DFT results

| crystal | symmetry | functional | remark | formation energy [eV per atom] |
|---|---|---|---|---|
| MoTaNb2C2 | P3m1 | r2SCAN | - | -0.54 |
| K2YTlI6 | R3 | PET-OMAD-S (machine-learned potential) | - | -1.40 |
| MgZrSe2 | P6_3/mmc | r2SCAN | - | -1.44 |
| WHfS3Se | P3m1 | MS2 | doubtful: it includes the strain energy of another functional's geometry | -0.94 |
| LiCu2BiS4 | I-42m | SevenNet-0 (machine-learned potential) | - | -0.38 |
| IrRhIn2 | P4/mmm | vdW-DF3-opt1 | - | -0.25 |
| ordered SnS0.75Se0.25 | P4/mmm | r2SCAN | - | -0.39 |
| CaAg3Ga2 | Cmmm | PBEsol | - | -0.28 |
| PtCu2Al | P4/mmm | vdW-DF | - | -0.47 |
| Nb2GaC | R3m | HSE06 | - | -0.68 |
| Ta2CSe2 | R-3m | r2SCAN+D3(BJ) | - | -0.93 |
| ZrTaMo2 | Fm-3m | TM | - | -0.04 |
| ZnP | P-1 | mBEEF | doubtful: it includes the strain energy of another functional's geometry | -0.13 |
| YCu2Ag2Zn2 | Imm2 | LDA | - | -0.22 |
| ScRh2Ni | P4/mmm | r2SCAN+rVV10 | - | -0.56 |
| Sr2SnGaSi | Pm | HSE06 | - | -0.47 |
| Ta3B4 | Immm | r2SCAN | - | -0.82 |
| LaPt5Al2 | I4/mmm | PBEsol | - | -0.97 |
| Al2Ga2TeSSe4 | Pm | r2SCAN+D3(BJ) | - | -0.77 |
| Cs2CaClI3 | Immm | MS2 | doubtful: it includes the strain energy of another functional's geometry | -1.97 |
| TiNbZr4Zn6 | I4/mmm | OFR2 | doubtful: it includes the strain energy of another functional's geometry | -0.21 |
| Cu2ZrAs2 | P-3m1 | MACE-MPA-0 (machine-learned potential) | - | -0.47 |
| Co2SnPb3 | Fmm2 | HSE06 | - | 0.45 |
| Ga3BN2P2 | P-4m2 | PBEsol | - | -0.33 |
| Y3ScC2Te2 | P3m1 | r2SCAN | - | -1.10 |
| Ti4CuHg3 | I4/mmm | MACE-MPA-0 (machine-learned potential) | - | 0.01 |
| Rh3Cu6InSn2 | C2/m | optPBE-vdW | - | -0.13 |
| SrPd4O8 | R-3m | r2SCAN | - | -0.84 |
| CuAgIn4Sn4 | Amm2 | vdW-DF | - | 0.12 |
| CsAuSe3 | C2/c | vdW-DF-cx | doubtful: it includes the strain energy of another functional's geometry | -0.46 |
| Mo4Al3Pt | Fmm2 | rev-vdW-DF2 | doubtful: it includes the strain energy of another functional's geometry | -0.21 |
| WV3S6Te2 | P3m1 | optB86b-vdW | doubtful: it includes the strain energy of another functional's geometry | -0.79 |